Simulation summary

Ca2In3Sn in Cm by r²SCAN -> mean distance d_avg of the 16 nearest atoms from the Ca site 3.678 Å